First-principles data

Calculations on adsorbed HfCl4 on β-Ga2O3(010) after fluorination to 2.9 terminal plus 8.7 bridging F per nm² (not dissociated, surface concentration 0.73E14 cm-2) with r2SCAN+rVV10 (remark: the surface is metastable, as it has a lower form; at best metastable, as a reacted form is lower in r2SCAN+rVV10; a bond of the surface opens) yield a shortest bond from adsorbate Cl to surface Ga of 2.22 Å, a shortest bond from adsorbate Hf to surface F of 2.16 Å, a shortest bond from adsorbate Hf to surface O of 2.28 Å and a largest change in Hf-Cl bond length on adsorption of 0.384 Å.